Simulation summary

Re2MnB2 in P-3m1 by r2SCAN meta-GGA -> net magnetic moment 0.00 μB per atom
Mg$_{2}$As$_{2}$O$_{7}$ (magnesium pyroarsenate) in No. 227 by r2SCAN meta-GGA -> net magnetic moment 0.00 μB per atom
RuSiO$_{5}$ in No. 1 by r²SCAN+rVV10 -> net magnetic moment 0.07 μB per atom
CoPt$_{4}$Al$_{3}$ in No. 139 by r2SCAN meta-GGA -> net magnetic moment 0.00 μB per atom
HfFeP in No. 189 by r2SCAN meta-GGA -> net magnetic moment 0.00 μB per atom
ordered Hg$_{0.5}$Cd$_{0.5}$O in No. 12 by r²SCAN+rVV10 -> net magnetic moment 0.00 μB per atom
Li$_{2}$FeF$_{4}$ in No. 65 by r²SCAN+U -> net magnetic moment 0.00 μB per atom
La$_{14}$Cr$_{14}$O$_{39}$ in No. 5 by r²SCAN+U -> net magnetic moment 0.00 μB per atom
CsRb$_{2}$In$_{6}$ in No. 123 by r2SCAN meta-GGA -> net magnetic moment 0.00 μB per atom
Ca3FeRhO6 in R-3c by r²SCAN+U -> net magnetic moment 0.00 μB per atom
NaCo2Se2 in I4/mmm by r2SCAN meta-GGA -> net magnetic moment 0.00 μB per atom
Co3Al in P4/mmm by r2SCAN meta-GGA -> net magnetic moment 1.24 μB per atom
BeAl2GeN4 in Pc by HSE06 hybrid DFT -> net magnetic moment 0.00 μB per atom
CaSeO$_{3}$ (calcium selenite) in No. 161 by r²SCAN+U -> net magnetic moment 0.00 μB per atom
MoTcP$_{2}$ in No. 25 by r2SCAN meta-GGA -> net magnetic moment 0.00 μB per atom
BaIr(PO4)2 in C2/m by r²SCAN+rVV10 (remark: the magnetic order is undecided) -> net magnetic moment 0.00 μB per atom
Nb2V10Au3Hg in Pmmm by DFT (PBEsol) (remark: the magnetic order is undecided) -> net magnetic moment 0.17 μB per atom
Bi$_{2}$O$_{3}$ (bismuth oxide) in No. 8 by r²SCAN+rVV10 -> net magnetic moment 0.00 μB per atom
MgNiGe$_{3}$As$_{4}$ in No. 4 by r²SCAN+rVV10 -> net magnetic moment 0.00 μB per atom
SrNiAg in No. 11 by r2SCAN meta-GGA (remark: the magnetic order is undecided) -> net magnetic moment 0.20 μB per atom
Pd$_{5}$C$_{3}$Bi in No. 5 by r²SCAN+rVV10 -> net magnetic moment 0.00 μB per atom
SnVF4 in P21/c by r²SCAN+U+rVV10 (remark: the magnetic order is undecided) -> net magnetic moment 0.34 μB per atom
cubic perovskite BaCrO$_{3}$ in No. 221 by r2SCAN meta-GGA -> net magnetic moment 0.00 μB per atom
CaIn$_{3}$Ge$_{4}$ in No. 11 by r2SCAN meta-GGA -> net magnetic moment 0.00 μB per atom
ZnNb$_{2}$Te$_{4}$ in No. 216 by r²SCAN+rVV10 (remark: the magnetic order is undecided) -> net magnetic moment 0.29 μB per atom
Ga2Mo4O9 in P-3 by r²SCAN+U -> net magnetic moment 0.00 μB per atom
GaHf$_{2}$O$_{4}$ in No. 11 by r2SCAN meta-GGA -> net magnetic moment 0.00 μB per atom
MgSc2TaS6 in Pm by r²SCAN+rVV10 -> net magnetic moment 0.00 μB per atom
BaMoAgP$_{3}$ in No. 20 by r2SCAN meta-GGA -> net magnetic moment 0.00 μB per atom
Mo3GaC2 in Pmm2 by r2SCAN meta-GGA -> net magnetic moment 0.00 μB per atom
Sr$_{4}$O$_{3}$ in No. 99 by r2SCAN meta-GGA (remark: the magnetic order is undecided) -> net magnetic moment 0.01 μB per atom
ordered Ta$_{0.5}$Nb$_{0.5}$C in No. 194 by r2SCAN meta-GGA -> net magnetic moment 0.00 μB per atom